Computed values

Co$_2$Rh$_7$ (space group P$\bar{3}$1m, no. 162), neutral V$_{Co}$, in the rhodium-rich limit, using a cell of 27 atoms
functional: r²SCAN
remark: not the ground state
defect formation enthalpy ΔH$_f$: 1.97 eV

(110) Ge$_3$Ni$_2$O$_8$ surface (space group C2/m, no. 12), d$_{slab}$ = 9.8 Å
functional: r²SCAN+rVV10
surface energy γ: 1.59 J/m²

(110) AlRuTaV surface (space group F$\bar{4}$3m, no. 216), d$_{slab}$ = 4.4 Å
functional: r²SCAN
net spin moment: 0.73 μB per atom

A15 Nb3Al (space group Pm-3n), Sb substituting for Al, 1 in 8
functional: r²SCAN
lattice parameter a: 5.198 angstrom
mean distance between the dopant and its 12 nearest neighbours: 2.956 angstrom
atomic volume change ΔΩ/Ω$_0$: 0.863 %

(0001) hexagonal H$_3$LaO$_3$ surface, d$_{slab}$ = 9.5 Å
functional: HSE
surface energy γ: 0.57 J/m²

(110) AuZnZr$_2$ surface (space group P4/mmm, no. 123), d$_{slab}$ = 4.4 Å
functional: r²SCAN+SOC
surface energy γ: 1.60 J/m²

As5Te7I (space group P1), neutral I-on-Te antisite (site 3 of 7), 26-atom cell
functional: r²SCAN+D3(BJ)
remark: doubtful
cell spin magnetic moment: 1 Bohr magnetons
largest atomic spin magnetic moment: 0.205 Bohr magnetons

Cu7Zn2, (10-10) film, about 12 Å thick, with Ag for the outermost Cu
functional: r²SCAN
WF: 4.72 eV

(110) AgBi$_3$Br$_2$O$_4$ surface (space group Amm2, no. 38), d$_{slab}$ = 7.8 Å
functional: GGA-PBEsol
surface energy γ: 0.55 J/m²

Ti4AgIn3 (space group Fmmm), Zn substituting for In (next to 4 Ag and 8 Ti), 1 in 12
functional: HSE
DOS near E$_F$ (about ±0.4 eV): 0.714 states/eV per atom

LaPtInGa2 (space group P4/nmm), (100) surface, 6.6 Å film
functional: HSE
theoretical band-gap energy: 0.00 eV

CaP4 (space group P21/c)
functional: r²SCAN+D3(BJ)-ATM
formation energy per atom: -0.60 eV per atom

Mo$_2$S$_8$TiW (space group Pmm2, no. 25), neutral Mo$_{i}$, supercell size: 24 atoms, reference: pure elements
functional: r²SCAN+D3(BJ)-ATM+SOC
remark: doubtful: it includes the strain energy of another functional's geometry
defect formation enthalpy ΔH$_f$: 0.03 eV

BiFrZn, (11$\bar{2}$0)-oriented slab, thickness ≈ 9 Å, P substituted for the outermost Bi
functional: GGA-PBEsol
theoretical smallest valence-to-conduction band gap at the same k-point: 0.910 eV

GeScSe$_3$ (space group Cmc2$_1$, no. 36), 2D form, number of layers: 2
functional: r²SCAN+rVV10
cleaving energy: 0.28 J/m²

SrCuNiP2 (space group I-4m2)
functional: HSEsol
theoretical band-gap energy: 0.00 eV